Ti4SiN3 (space group P6_3/mmc, hexagonal) by r²SCAN -> average volume per atom 10.9 Å3/atom
Cu2MgSiTeSe3 (space group Cm, monoclinic), N dopant on a Se site, 2a position with (x, y, z) = (0.89, 0, 0.74) by r2SCAN with HSE06 band edges (remark: further charges may be stable) -> N_unpaired (q = 0) 1, N_unpaired (q = -1) 0.00
CuInW2O8 (space group C2/c, monoclinic), Mg dopant on a Cu site, at the defect's most favorable μ limit by r2SCAN with HSE06 band edges (remark: further charges may be stable) -> defect formation energy at the valence band maximum (q = +1) -0.46 eV, defect formation energy at the valence band maximum (q = 0) 1.15 eV
Ca2FeO3Cl (space group P4/nmm), (101) surface, ending in O over Fe, from the bulk band edges by HSE06 -> ionization energy 6.07 eV